First-principles data

LaPt3B (P4mm); PBEsol; volume per atom: 16.4 A^3/atom